DFT results

r2SCAN meta-GGA predicts that La6GaSi2 [Immm] has an unscreened intraband plasma energy of 1.59 eV, a lowest principal unscreened plasma frequency of 1.29 eV, a first (lowest) plasmon energy of 12.29 eV, a plasmonic FOM (−Re ε/Im ε) at 633 nm of 0.13, an absorptance averaged over the solar spectrum in the opaque limit of 41 % and a VLT (10 nm film) of 23 %. r2SCAN+rVV10 gives BaSrPdCu [R3m] an unscreened intraband plasma energy of 3.58 eV, a lowest principal unscreened plasma frequency of 3.23 eV, a first (lowest) plasmon energy of 6.35 eV, a plasmonic FOM (−Re ε/Im ε) at 633 nm of 0.20, an absorptance averaged over the solar spectrum in the opaque limit of 48 % and a VLT (10 nm film) of 47 %. r2SCAN meta-GGA predicts that CaAlGe [P63/mmc] has an unscreened intraband plasma energy of 2.39 eV, a lowest principal unscreened plasma frequency of 2.04 eV, a first (lowest) plasmon energy of 13.98 eV, an onset of interband transitions of 0.49 eV, an absorptance averaged over the solar spectrum in the opaque limit of 53 % and a VLT (10 nm film) of 26 %. r2SCAN meta-GGA gives La6YAg5 [Cmmm] an unscreened intraband plasma energy of 2.32 eV, a lowest principal unscreened plasma frequency of 2.23 eV, a first (lowest) plasmon energy of 10.93 eV, a plasmonic FOM (−Re ε/Im ε) at 633 nm of 0.55, an absorptance averaged over the solar spectrum in the opaque limit of 37 % and a VLT (10 nm film) of 34 %. r2SCAN+U+rVV10 gives K2CrI4 [I4/mmm] an unscreened intraband plasma energy of 1.70 eV, a lowest principal unscreened plasma frequency of 0.27 eV, a first (lowest) plasmon energy of 1.23 eV, a transparency bandwidth above the plasmon resonance of 3.43 eV, an absorptance averaged over the solar spectrum in the opaque limit of 83 % and a VLT (10 nm film) of 93 %. r2SCAN meta-GGA gives BaAl2 [Fd-3m] an unscreened intraband plasma energy of 4.88 eV, a first (lowest) plasmon energy of 11.13 eV, a plasmonic FOM (−Re ε/Im ε) at 633 nm of 0.46, an absorptance averaged over the solar spectrum in the opaque limit of 36 %, a VLT (10 nm film) of 24 % and an average interband contribution to Im(ε) in the 800–2500 nm range of 36. r2SCAN meta-GGA gives La3Ag2Zn2Si4 [Immm] an unscreened intraband plasma energy of 3.06 eV, a lowest principal unscreened plasma frequency of 2.74 eV, a first (lowest) plasmon energy of 13.55 eV, an absorptance averaged over the solar spectrum in the opaque limit of 50 %, a VLT (10 nm film) of 27 % and a spectral width of the hyperbolic regime of 0.00 eV. r2SCAN meta-GGA predicts that TiCuAl2 [P4/mmm] has an unscreened intraband plasma energy of 4.69 eV, a lowest principal unscreened plasma frequency of 4.40 eV, a first (lowest) plasmon energy of 16.96 eV, an absorptance averaged over the solar spectrum in the opaque limit of 47 %, a VLT (10 nm film) of 27 % and a spectral width of the hyperbolic regime of 0.00 eV. r2SCAN meta-GGA predicts that BaCaLa2Pt [P4/mmm] has an unscreened intraband plasma energy of 2.68 eV, a lowest principal unscreened plasma frequency of 2.38 eV, a first (lowest) plasmon energy of 9.58 eV, a plasmonic FOM (−Re ε/Im ε) at 633 nm of 0.27, an absorptance averaged over the solar spectrum in the opaque limit of 43 % and a VLT (10 nm film) of 36 %. r2SCAN meta-GGA predicts that Mg14NiBi [P-6m2] has an unscreened intraband plasma energy of 4.32 eV, a lowest principal unscreened plasma frequency of 4.23 eV, a first (lowest) plasmon energy of 11.53 eV, a plasmonic FOM (−Re ε/Im ε) at 633 nm of 1.1, an absorptance averaged over the solar spectrum in the opaque limit of 20 % and a VLT (10 nm film) of 16 %. r2SCAN meta-GGA predicts that Ba2Ag2Zn [C2/m] has an unscreened intraband plasma energy of 2.66 eV, a lowest principal unscreened plasma frequency of 2.08 eV, a first (lowest) plasmon energy of 7.57 eV, a plasmonic FOM (−Re ε/Im ε) at 633 nm of 0.90, an absorptance averaged over the solar spectrum in the opaque limit of 35 % and a VLT (10 nm film) of 44 %. r2SCAN meta-GGA gives Mg8Pt2Au [Immm] an unscreened intraband plasma energy of 5.71 eV, a lowest principal unscreened plasma frequency of 4.84 eV, a first (lowest) plasmon energy of 12.62 eV, a plasmonic FOM (−Re ε/Im ε) at 633 nm of 1.2, an absorptance averaged over the solar spectrum in the opaque limit of 26 % and a VLT (10 nm film) of 37 %. r2SCAN+rVV10 predicts that Fr3AuPo [P63/m] has an unscreened intraband plasma energy of 2.18 eV, a lowest principal unscreened plasma frequency of 0.64 eV, a first (lowest) plasmon energy of 1.66 eV, a transparency bandwidth above the plasmon resonance of 0.44 eV, an absorptance averaged over the solar spectrum in the opaque limit of 74 % and a VLT (10 nm film) of 79 %. r2SCAN meta-GGA gives Ba3PtAu [Cmmm] an unscreened intraband plasma energy of 1.89 eV, a lowest principal unscreened plasma frequency of 1.73 eV, a first (lowest) plasmon energy of 2.55 eV, a transparency bandwidth above the plasmon resonance of 0.00 eV, a plasmonic FOM (−Re ε/Im ε) at 633 nm of 0.52 and an absorptance averaged over the solar spectrum in the opaque limit of 50 %. r2SCAN meta-GGA gives Y2Pd2Cu [C2/m] an unscreened intraband plasma energy of 3.61 eV, a lowest principal unscreened plasma frequency of 3.21 eV, a first (lowest) plasmon energy of 10.86 eV, a plasmonic FOM (−Re ε/Im ε) at 633 nm of 0.17, an absorptance averaged over the solar spectrum in the opaque limit of 42 % and a VLT (10 nm film) of 32 %. r2SCAN+rVV10 gives TiAsSe4 [C2/m] an unscreened intraband plasma energy of 2.98 eV, a lowest principal unscreened plasma frequency of 1.42 eV, a first (lowest) plasmon energy of 7.42 eV, an absorptance averaged over the solar spectrum in the opaque limit of 59 %, a VLT (10 nm film) of 45 % and a spectral width of the hyperbolic regime of 0.30 eV.